DFT results

Within DFT (r2SCAN), an O atom (bonded to 1 In and 2 Ga; 2.91 Å from the defect) at an O vacancy holding one H (charge +1; as H on metal; the missing O was bonded to 1 Ga and 2 Zn; nearest metals Ga at 1.9 Å, Zn at 2.1 Å, Zn at 2.2 Å, Zn at 3.0 Å and Ga at 3.0 Å) in reduced-density amorphous InGaZnO₄ (ρ = 5.24 g cm⁻³) (remark: not checked against measurements; a learned potential made the glass; includes a lasting rearrangement of the glass; without the cell's charged background, about 0.2 eV higher per unit of positive charge; with the core hole its sign may differ) is found to have an initial-state O 1s core-level binding energy shift relative to the O average in the defect-free film of 0.65 eV and an O 1s binding energy shift in the initial-state approximation, relative to the same atom without the defect of 0.31 eV.